DFT results

- c-elemental silicon, substitutional Sb (SbSi), lowest-energy structure taken separately for each charge: r2SCAN relaxation volume (charge +1, Fermi level at the valence band top) 12.0 Å³, relaxation volume (charge +1, Fermi level at the conduction band bottom) 9.2 Å³, slope of the formation energy with tensile biaxial strain in the (001) plane (charge +1, Fermi level at the valence band top) -92 meV/%, slope of the formation energy with tensile strain under uniaxial stress along [110] (charge +1, Fermi level at the valence band top) -43 meV/%
- zinc blende GaN, σ_ij = 0 for all components: r2SCAN+rVV10 effective coordination number of Ga 4.0, mean bond length of Ga 1.944 Å, effective coordination number of N 4.0, mean bond length of N 1.944 Å
- the gas-phase ligand exchange RuCl2(CO)3 + Si2H6 → RuHCl(CO)3 + SiH3SiH2Cl: r2SCAN-D4//ωB97X-D3(BJ) (remark: not checked against measurements) activation enthalpy at 298 K (from separated reactants, singlet path) -36.8 kJ/mol
- gas-phase reaction e + SiHF → SiH + F⁺ + 2e: B2GP-PLYP-D3(BJ)//ωB97X-D3(BJ) (remark: not checked against measurements) thermochemical threshold energy at 0 K 23.47 eV
- gas-phase reaction SnBr4 + H2S → SnBr3(SH) + HBr: ωB97M(2)//PBE0-D3(BJ) (remark: not checked against measurements; the barrier from the reactants' complex may be much higher) activation enthalpy at 298 K (one step, from separated reactants) 93.1 kJ/mol
- Rh(PF3)2* on Rh(211): rev-vdW-DF2 (remark: some starts fell apart, so it may be short-lived) shortest bond from adsorbate Rh to surface Rh 2.62 Å, Rh-P bond length within the adsorbate 2.18 Å, F-P bond length within the adsorbate 1.58 Å
- amorphous InGaZnO4 of low density (5.24 g/cm³), O atom (bonded to 2 In and 1 Zn at 1.90 to 2.12 Å), defect-free, quenched sample 2: LAK on r2SCAN geometries (remark: such values missed their lab check; a learned potential made the glass) quadrupole coupling C_Q of ¹⁷O 3.73 MHz
- (Al, Li) co-doped anatase TiO2 (1 Al_Ti + 1 Li_i in 8 f.u.), space group P222, fully optimized lattice, most stable atomic arrangement found, axes referred to ideal anatase with a ≤ b: PBEsol on r2SCAN+rVV10 geometries (remark: not checked against measurements) mean Born effective charge of Ti along a 6.35 e, mean Born effective charge of Ti along b 6.35 e, mean Born effective charge of Ti along c 5.48 e, mean Born effective charge of Al along a 3.57 e, mean Born effective charge of Al along b 3.57 e, mean Born effective charge of Al along c 3.58 e
- clean Ru(0001) surface, reaction [C6H15O3Si]* + Hf(NEtMe)4 → NEtMe* + [C6H15O3Si]Hf(NEtMe)3* (Hf(NEtMe)4 = tetrakis(ethylmethylamido)hafnium) at a full inhibitor layer of trimethoxy(propyl)silane (bound by Si(nPr)(OMe)3 → SiC6H15O3* + ½ H2; 1.9 per nm²), supercell area 1.57 nm², p_gas = 10 Pa: transition-state theory on optB88-vdW//r2SCAN+rVV10 (remark: not checked against measurements; with estimated vibrations) log10 of the net rate per site in s⁻¹, ignoring competing reactions (150 °C) -25.8, log10 of the net rate per site in s⁻¹, ignoring competing reactions (250 °C) -22.2, log10 of the net rate per site in s⁻¹, ignoring competing reactions (350 °C) -19.7
- AlSb [F-43m], interstitial N: r2SCAN+rVV10 Bader charge of the N atom (defect charge +1) -2.08 e, Bader charge of the N atom (defect charge 0) -2.09 e, Bader charge of the N atom (defect charge -1) -2.07 e, Bader charge of the N atom (defect charge -3) -2.50 e
- gaseous Htfac⁻, doublet, anion of: trifluoroacetylacetone (enol): ωB97X-D3(BJ) Hirshfeld spin population on the OH group 0.12, Hirshfeld spin population on the CH group 0.00, Hirshfeld spin population on the CH3 group 0.04, Hirshfeld spin population on the O atom that bears no H 0.17
- gas-phase cleavage of Mg(CF3)Cl⁺ into MgCl and CF3 with charge retention on CF3: ωB97M-V//ωB97X-D3(BJ) (remark: not checked against measurements) dissociation energy at 0 K 1.82 eV